monoclinic In3AlN2P2 (Cm)
functional: r2SCAN meta-GGA
density of states within about 0.4 eV of the Fermi energy: 0.061 states/eV per atom

rhombohedral Ta2CrMn3 (R-3m)
functional: optPBE-vdW
remark: doubtful: it includes the strain energy of another functional's geometry
E_f: -0.20 eV atom⁻¹

(100)-oriented tetragonal V2RhGa surface (I4/mmm), t_film = 6.2 Å
functional: HSEsol
remark: doubtful: it includes the strain energy of another functional's geometry
surface energy γ: 2.73 J/m²

tetragonal Hf3RhCu2 (P4/mmm)
functional: mBEEF
density of states within about 0.2 eV of the Fermi energy: 1.028 states/eV per atom

tetragonal BeCd3Te4 (I-42m)
functional: r2SCAN+SOC
remark: doubtful: it includes the strain energy of another functional's geometry
E_f: -0.51 eV atom⁻¹

rhombohedral V2CS (R-3m), point defect P(S), 1/7 substitution
functional: HSE06 hybrid DFT
density of states within about 0.4 eV of the Fermi energy: 0.459 states/eV per atom

hexagonal HfIr6Si4 (P-6m2), point defect Hf(Ir)⁰ (12-fold site), 33-atom simulation cell
functional: HSE06 hybrid DFT
density of states within about 0.4 eV of the Fermi energy: 0.306 states/eV per atom

(100)-oriented tetragonal CoPtCu surface (I4mm), t_film = 4.0 Å
functional: PBEsol+SOC
surface energy γ: 2.27 J/m²

monoclinic Mg3LaRh8 (Cm), point defect Mg(Rh)⁰ (site 2 of 4), 36-atom simulation cell
functional: HSE06 hybrid DFT
density of states within about 0.4 eV of the Fermi energy: 0.512 states/eV per atom

(100)-oriented orthorhombic HfNb2IrO8 surface (Cmmm), t_film = 10.2 Å
functional: HSE06 hybrid DFT
remark: doubtful: it includes the strain energy of another functional's geometry
surface energy γ: 1.83 J/m²

(001)-oriented orthorhombic TaRh surface (Pmma), t_film = 4.8 Å
functional: HSE06 hybrid DFT
calculated band gap: 0.00 eV
experimental value: bulk TaRh (phase not stated): band gap = 0 eV (a metal, no gap)

rhombohedral SnGe2Si3N8 (R-3m)
functional: r2SCAN meta-GGA
unit cell dimension a: 5.706 Å
cell parameter along the c axis: 14.29 Å

(010)-oriented orthorhombic PdZn5 surface (Cmmm), t_film = 11.5 Å
functional: r2SCAN meta-GGA
average nearest-neighbour interatomic distance: 2.674 Å
geometric slab thickness excluding atomic radii: 9.655 Å
smallest interatomic separation: 2.663 Å

NbS2 (Cm)
functional: vdW-DF2
atomic volume: 21.7 Å³/atom

(010)-oriented monoclinic Mg6S5Se surface (C2/m), t_film = 11.1 Å
functional: SCAN+rVV10
conduction band minimum below the vacuum level: 3.06 eV

(10-10)-oriented rhombohedral Ta3V3Rh2 surface (R32), t_film = 4.0 Å
functional: GGA-PBEsol
WF: 4.20 eV

rhombohedral KInH (R-3m), point defect Na(K), 1/8 substitution
functional: GGA-PBEsol
calculated HOMO-LUMO gap: 0.000 eV

tetragonal Ca2RhPdN (P4/mmm)
functional: HSE06 hybrid DFT
density of states within about 0.4 eV of the Fermi energy: 0.345 states/eV per atom

Cs2Ga2As2O (C2/m)
functional: r2SCAN meta-GGA
unit cell dimension a: 12.36 Å
unit cell dimension b: 4.118 Å
cell parameter along the c axis: 8.552 Å
ρ_calc: 5.052 g/cm3
average nearest-neighbour interatomic distance: 2.454 Å
β (conventional cell): 120.4 degrees

Cu3Sn (P63/mmc), Ta substituting for Cu, 1 in 18
functional: HSE06 hybrid DFT
remark: doubtful
ΔE_sub: 1.46 eV

orthorhombic TaGeTe4 (Cmc21), ultrathin sheet, layer count 1
functional: rVV10
WF: 4.62 eV

monoclinic Ir3SeSTe4 (Cm)
functional: GGA-PBEsol
density of states within about 0.4 eV of the Fermi energy: 0.211 states/eV per atom
energy of mixing ΔE_mix (reference states: Ir3Se2Te4 and Ir3S2Te4, both in space group C2/m): 0.695 meV atom⁻¹

(11-20)-oriented rhombohedral Sc4RhAu2Ag surface (R-3m), t_film = 11.8 Å
functional: r2SCAN+SOC
WF: 3.59 eV

tetragonal SrPtCuAs2 (P4/nmm), point defect V(Cu)⁰, 30-atom simulation cell
functional: r2SCAN+SOC
density of states within about 0.4 eV of the Fermi energy: 0.311 states/eV per atom